DFT results

Re$_5$Fe (space group Cmmm) by r²SCAN => Debye temperature from elastic wave velocities 389.6 K
BaHSeBr (space group P6$_3$mc) by HSE06 => calculated VBM–CBM gap 4.29 eV